a regular Si-Si bond with added H and OH near the interface of Si4O5N2 on Si(001) (0.1 angstroms inside the Si₄O₅N₂ (amorphous) from interface 2) was studied in HISS (remark: one site in one model; a metastable level in HSE06; a lower structure may be missing; its depth differs with its charge; the same calculation in HSE06 missed its lab check), where its transition level above valence band of Si (+2/+1) equals 0.16 eV.

interstitial H near the interface of SiO2 on Si(001) (model 2) (3.9 Å into the amorphous SiO2 from interface 1, bonded to 1 H at charge +1, bonded to 1 H at charge -1) was studied in HSE (remark: one site in one model; its rebonding leaves an atom further out short of a bond; the defect moves or rebonds away from this site; this method missed its lab check), where its transition level above valence band of Si (+1/0) equals 0.23 eV, its transition level below conduction band of Si (+1/0) equals 0.90 eV, its transition level above valence band of amorphous SiO2 (+1/0) equals 3.99 eV, its transition level below conduction band of amorphous SiO2 (+1/0) equals 3.48 eV, its transition level above valence band of Si (0/-1) equals 0.90 eV and its transition level below conduction band of Si (0/-1) equals 0.23 eV.

an O vacancy near the interface of HfO₂ on SiO₂ on Si(110) (in amorphous SiO₂, 1.9 Å from interface 1 with the upper Si(110) face, site coordinated by 2 Si) was studied in HISS (remark: one site in one model; one charge is only metastable; a nearby site is lower; a lower state of another sort isn't counted; the same calculation in HSE06 missed its lab check), where its transition level above valence band of Si (+1/0) equals -0.62 eV.

interstitial O near the interface of HfO2 on Si(001) (0.6 Å into the Si from interface 2, the lower (001) face of Si against HfO2, bonded to 2 Si at charge +2, bonded to 2 Si at charge 0) was studied in r²SCAN (remark: one site in one model; a metastable level in HSE06; the same calculation in HSE06 missed its lab check), where its transition level above valence band of Si (+2/+1) equals 0.74 eV.